| Formula | System | Functional | Result |
|---|---|---|---|
| gaseous MgCp(hmds) | hmds: bis(trimethylsilyl)amido | PBE0-D3(BJ) | r_min(Mg–C), centre to ligand 2.306 Å; longest center-to-ligand Mg-C distance 2.310 Å; interatomic distance between the central magnesium atom and the nitrogen atom of the ligand 1.924 Å; IAO charge on the central Mg 1.70 e; QTAIM atomic charge q(Mg) at the central atom 1.70 e |
| gaseous Mg(EtCp)⁻ | singlet, anion of: (ethylcyclopentadienyl)magnesium | ωB97X-D3(BJ) | min. Mg-C distance (centre to ligand) 2.598 Å; longest Mg–C distance from the central atom to a ligand 2.620 Å |
| gaseous MgCpBr⁺ | doublet, cation of: bromo(cyclopentadienyl)magnesium | ωB97X-D3(BJ) | min. Mg-C distance (centre to ligand) 2.431 Å; longest Mg–C distance from the central atom to a ligand 2.458 Å; interatomic distance d(Mg-Br) 2.272 Å; ∠(Br–Mg–Cp_cent) 179 degrees |
| gaseous MgCp2(C2H4) | - | PBE0-D3(BJ) | r_min(Mg–C), centre to ligand 2.322 Å; longest center-to-ligand Mg-C distance 4.429 Å; IAO charge on the central Mg 1.79 e; QTAIM atomic charge q(Mg) at the central atom 1.71 e |
| gaseous MgCp2(OH2) | - | PBE0-D3(BJ) | r_min(Mg–C), centre to ligand 2.356 Å; longest center-to-ligand Mg-C distance 2.500 Å; interatomic distance between the central magnesium atom and the oxygen atom of the ligand 2.121 Å; IAO charge on the central Mg 1.76 e; QTAIM atomic charge q(Mg) at the central atom 1.74 e |
| gaseous Mg(iPrCp)2 | - | PBE0-D3(BJ) | r_min(Mg–C), centre to ligand 2.314 Å; longest center-to-ligand Mg-C distance 2.337 Å; IAO charge on the central Mg 1.79 e; QTAIM atomic charge q(Mg) at the central atom 1.71 e |
| gaseous MgEt2⁺ | doublet, cation of: diethylmagnesium | ωB97X-D3(BJ) | min. Mg-C distance (centre to ligand) 2.124 Å; longest Mg–C distance from the central atom to a ligand 2.234 Å; angle C-Mg-C 180 degrees |